Simulation summary

Formula	System	Functional	Remark	Result
clean (100) surface of TiN	reaction [CH3O3S]* + MoCl5 → Cl* + [CH3O3S]MoCl4* at a full inhibitor layer of methanesulfonic acid (bound by MeSO3H → CH3SO3* + ½ H2; 5.6 per nm²), 1.78 nm² cell, gas at 10 Pa	transition-state theory on optB88-vdW//r²SCAN+rVV10	not checked against measurements; from a constrained structure, not a true saddle; with estimated vibrations	log10 of the reactive sticking probability at 400 °C -34.2
bare Mo(110)	reaction C8H18O3P* + H2 → OctPO3H2 + H* at a full inhibitor layer of octylphosphonic acid (bound by OctPO3H2 → PC8H18O3* + ½ H2; 5.9 per nm²), 1.54 nm² cell, gas at 10 Pa	transition-state theory on optB88-vdW//r²SCAN+rVV10	r2SCAN+rVV10 missed its lab check on layers' densities and losses	log10 of the reactive sticking probability at 250 °C -15.3
methylated amorphous SiO2 with 2.8 × 10¹⁴ Si-CH3/cm² and 1.4 × 10¹⁴ OH/cm² (SiOCH model)	reaction O-H* + Cu(hfac)2 → O-Cu(hfac)* + Hhfac (Cu(hfac)2 = bis(hexafluoroacetylacetonato)copper) at a full inhibitor layer of (dimethylamino)trimethylsilane (bound by SiMe3(NMe2) + H* → SiC3H9* + C2H7N; 0.7 per nm²), 1.45 nm² cell, gas at 10 Pa	transition-state theory on rev-vdW-DF2//r²SCAN+rVV10	not checked against measurements; no saddle was found; one patch of a glass that a learned potential made; the products lie above the transition state; the slab may have a lower form; with estimated vibrations	log10 of the reactive sticking probability at 250 °C -11.6
amino-functionalized HfO2(001) (monoclinic phase, μ-NH2 coverage 3.8/nm², μ-OH coverage 3.8/nm²)	reaction O-H* + HfCl4 → O-HfCl3* + HCl at a full inhibitor layer of butanethiol (bound by BuSH + NH2* → C4H9S* + NH3; 3.8 per nm²), less one molecule per cell,, 1.06 nm² cell, gas at 10 Pa	transition-state theory on rev-vdW-DF2//r²SCAN+rVV10	not checked against measurements; no saddle was found; the products lie above the transition state; the slab has a lower form; with estimated vibrations	log10 of the reactive sticking probability at 250 °C -0.2
bare Ru(0001)	reaction RuO4 → RuO3* + O* at a full inhibitor layer of 1-octanethiol (bound by OctSH → C8H17S* + ½ H2; 5.7 per nm²), 1.57 nm² cell, gas at 10 Pa	transition-state theory on optB88-vdW//r²SCAN+rVV10	not checked against measurements; from a constrained structure, not a true saddle; the inhibitors move aside, over an unknown barrier; the rate leaves out the wait in a deeper state, so may be far too fast; the top may be a constrained point on the way into the layer; with estimated vibrations	log10 of the reactive sticking probability at 250 °C -6.1